DFT results

rev-vdW-DF2 run on antiparallel-stacked PtSe2 bilayer in the AbC AcB configuration, out-of-plane pressure of 1 GPa, stacking labeled bottom to top, anions in uppercase (remark: not checked against measurements; sensitive to the choice of valence shells) finished: vertical separation between the closest atomic planes of neighboring layers = 2.684 Å
r²SCAN+rVV10 run on bilayer 3R-WS2 with stacking sequence AbA-BcB from bottom to top, stacking listed bottom to top, anions in uppercase finished: vertical separation between the closest atomic planes of neighboring layers = 3.137 Å, electrostatic potential difference (vacuum above minus vacuum below) = -53.1 mV, interlayer shear mode of rigid layers = 16.5 cm^-1, wavenumber of the rigid-layer breathing mode = 28.8 cm^-1
optB86b-vdW run on α-In2Se3 vdW bilayer stacked AbBcA BaCcB with fourfold coordination in the two outer cation planes, under +1% biaxial strain, stacking listed bottom to top, anions in uppercase (remark: not checked against measurements; sensitive to the choice of valence shells) finished: vertical separation between the closest atomic planes of neighboring layers = 2.899 Å
DFT (LDA) run on stack of two identically oriented MoSi2N4 monolayers in the AbBcBbA BcCaCcB arrangement, stacking listed bottom to top, anions in uppercase (remark: not checked against measurements) finished: vertical separation between the closest atomic planes of neighboring layers = 2.999 Å, electrostatic potential difference (vacuum above minus vacuum below) = 135.6 mV, interlayer shear mode of rigid layers = 16.7 cm^-1, wavenumber of the rigid-layer breathing mode = 27.8 cm^-1, ΔV (electrostatic potential averaged over atomic sites, top layer − bottom layer) = 132.1 mV
rev-vdW-DF2 run on parallel bilayer of CdI2-type CaCl2 on InSe in AbbA BcA stacking, site order bottom to top, uppercase = anion, coherently strained layers (remark: not checked against measurements; sensitive to the choice of valence shells) finished: vertical separation between the closest atomic planes of neighboring layers = 3.080 Å
DFT (LDA) run on antiparallel-stacked ZrSe2 bilayer in the AbC AcB configuration, out-of-plane pressure of 4 GPa, stacking labeled bottom to top, anions in uppercase (remark: not checked against measurements) finished: vertical separation between the closest atomic planes of neighboring layers = 2.621 Å, electrostatic potential difference (vacuum above minus vacuum below) = 132.5 mV, interlayer shear mode of rigid layers = 22.2 cm^-1, wavenumber of the rigid-layer breathing mode = 56.3 cm^-1, ΔV (electrostatic potential averaged over atomic sites, top layer − bottom layer) = 102.1 mV
r²SCAN+rVV10 run on bilayer H-MoTe2 with 3R-type AbA BcB stacking, out-of-plane pressure of 1 GPa, stacking labeled bottom to top, anions in uppercase (remark: not checked against measurements) finished: vertical separation between the closest atomic planes of neighboring layers = 3.415 Å, electrostatic potential difference (vacuum above minus vacuum below) = -67.5 mV, interlayer shear mode of rigid layers = 17.4 cm^-1, wavenumber of the rigid-layer breathing mode = 28.4 cm^-1, VB1–VB2 splitting at K = 78 meV, ΔV (electrostatic potential averaged over atomic sites, top layer − bottom layer) = -64.3 mV
rev-vdW-DF2 run on an antiparallel bilayer of HfSe2 in AbC AcB stacking, under a vertical pressure of 1 GPa, sites lettered from the bottom, anions in capitals (remark: not checked against measurements; sensitive to the choice of valence shells) finished: vertical separation between the closest atomic planes of neighboring layers = 2.978 Å
r²SCAN+rVV10 run on bilayer 3R-MoS2 with stacking sequence AbA-BcB from bottom to top, under -4% biaxial strain, stacking listed bottom to top, anions in uppercase (remark: not checked against measurements) finished: vertical separation between the closest atomic planes of neighboring layers = 3.173 Å, electrostatic potential difference (vacuum above minus vacuum below) = -41.4 mV, interlayer shear mode of rigid layers = 19.9 cm^-1, wavenumber of the rigid-layer breathing mode = 35.1 cm^-1, VB1–VB2 splitting at K = 44 meV, ΔV (electrostatic potential averaged over atomic sites, top layer − bottom layer) = -39.5 mV
DFT (LDA) run on antiparallel-stacked SnS2 bilayer in the AbC AcB configuration, out-of-plane pressure of 4 GPa, stacking labeled bottom to top, anions in uppercase (remark: not checked against measurements) finished: vertical separation between the closest atomic planes of neighboring layers = 2.400 Å, electrostatic potential difference (vacuum above minus vacuum below) = 74.4 mV, interlayer shear mode of rigid layers = 37.2 cm^-1, wavenumber of the rigid-layer breathing mode = 59.2 cm^-1, ΔV (electrostatic potential averaged over atomic sites, top layer − bottom layer) = 74.8 mV
optB86b-vdW run on bilayer 3R-MoSe2 with stacking sequence AbA-BcB from bottom to top, under -4% biaxial strain, stacking listed bottom to top, anions in uppercase (remark: not checked against measurements; sensitive to the choice of valence shells) finished: vertical separation between the closest atomic planes of neighboring layers = 3.247 Å
r²SCAN+rVV10 run on antiparallel-stacked SnSe2 bilayer in the AbC AcB configuration, under +4% biaxial strain, stacking listed bottom to top, anions in uppercase (remark: not checked against measurements) finished: vertical separation between the closest atomic planes of neighboring layers = 2.957 Å, electrostatic potential difference (vacuum above minus vacuum below) = 30.7 mV, interlayer shear mode of rigid layers = 18.7 cm^-1, wavenumber of the rigid-layer breathing mode = 26.8 cm^-1, ΔV (electrostatic potential averaged over atomic sites, top layer − bottom layer) = 32.1 mV, electron transfer from the bottom layer to the top layer = -0.99 ×10¹² cm⁻²
r²SCAN+rVV10 run on H-WSTe on MoSe2 (bilayer, AbA BaB, S-W-Te bottom to top), site order bottom to top, uppercase = anion, coherently strained layers (remark: not checked against measurements) finished: vertical separation between the closest atomic planes of neighboring layers = 3.177 Å, electrostatic potential difference (vacuum above minus vacuum below) = 1443.4 mV, interlayer shear mode of rigid layers = 15.0 cm^-1, wavenumber of the rigid-layer breathing mode = 28.5 cm^-1, electron transfer from the bottom layer to the top layer = 1.03 ×10¹² cm⁻²
r²SCAN+rVV10 run on antiparallel HfS2/H-MoTe2 heterobilayer with AbA BaC stacking (HfS2 on top), site order bottom to top, uppercase = anion, coherently strained layers (remark: not checked against measurements; rough, as the gap is nearly or fully closed) finished: vertical separation between the closest atomic planes of neighboring layers = 3.350 Å, electrostatic potential difference (vacuum above minus vacuum below) = -102.4 mV, interlayer shear mode of rigid layers = 12.4 cm^-1, wavenumber of the rigid-layer breathing mode = 27.6 cm^-1, electron transfer from the bottom layer to the top layer = 3.48 ×10¹² cm⁻²
optB86b-vdW run on bilayer of PtSSe (S-Pt-Se from the bottom) on H-MoTe2 in AbA BcA stacking, site order bottom to top, uppercase = anion, coherently strained layers (remark: not checked against measurements; sensitive to the choice of valence shells) finished: vertical separation between the closest atomic planes of neighboring layers = 2.954 Å
r²SCAN+rVV10 run on AbbA BccB-stacked parallel InSe bilayer, under -4% biaxial strain, stacking listed bottom to top, anions in uppercase (remark: not checked against measurements) finished: vertical separation between the closest atomic planes of neighboring layers = 3.193 Å, electrostatic potential difference (vacuum above minus vacuum below) = -8.5 mV, interlayer shear mode of rigid layers = 11.4 cm^-1, wavenumber of the rigid-layer breathing mode = 22.3 cm^-1, ΔV (electrostatic potential averaged over atomic sites, top layer − bottom layer) = -8.2 mV, electron transfer from the bottom layer to the top layer = 0.34 ×10¹² cm⁻²
optB86b-vdW run on bilayer of WSSe (S-W-Se from the bottom) on WSSe (Se-W-S from the bottom) in AbA BaB stacking, stacking listed bottom to top, anions in uppercase (remark: not checked against measurements; sensitive to the choice of valence shells) finished: vertical separation between the closest atomic planes of neighboring layers = 3.061 Å
optB86b-vdW run on bilayer of α-In2Se3-type Ga2Se3 (fourfold side down) in AbBcA BaAcB stacking, stacking listed bottom to top, anions in uppercase (remark: not checked against measurements; rough, as the gap is nearly or fully closed; sensitive to the choice of valence shells) finished: vertical separation between the closest atomic planes of neighboring layers = 3.164 Å
DFT (LDA) run on bilayer 3R-WSe2 with stacking sequence AbA-BcB from bottom to top, under -2% biaxial strain, stacking listed bottom to top, anions in uppercase (remark: not checked against measurements) finished: vertical separation between the closest atomic planes of neighboring layers = 3.118 Å, electrostatic potential difference (vacuum above minus vacuum below) = -56.1 mV, interlayer shear mode of rigid layers = 15.8 cm^-1, wavenumber of the rigid-layer breathing mode = 24.8 cm^-1, VB1–VB2 splitting at K = 66 meV, ΔV (electrostatic potential averaged over atomic sites, top layer − bottom layer) = -52.6 mV
optB86b-vdW run on AbC AcB-stacked antiparallel heterobilayer of SnSe2 on HfSe2, site order bottom to top, uppercase = anion, coherently strained layers (remark: not checked against measurements; sensitive to the choice of valence shells) finished: vertical separation between the closest atomic planes of neighboring layers = 3.040 Å
rev-vdW-DF2 run on bilayer van der Waals heterostructure of SnSe2 on GaSe with parallel AbbA BcA stacking, site order bottom to top, uppercase = anion, coherently strained layers (remark: not checked against measurements; sensitive to the choice of valence shells) finished: vertical separation between the closest atomic planes of neighboring layers = 3.137 Å
DFT (LDA) run on a bilayer of H-WSTe (S-W-Te from the bottom) on WSe2 in AbA BcB stacking, sites lettered from the bottom, anions in capitals, strained to a common lattice (remark: not checked against measurements) finished: vertical separation between the closest atomic planes of neighboring layers = 2.909 Å, electrostatic potential difference (vacuum above minus vacuum below) = 1208.9 mV, interlayer shear mode of rigid layers = 18.4 cm^-1, wavenumber of the rigid-layer breathing mode = 27.4 cm^-1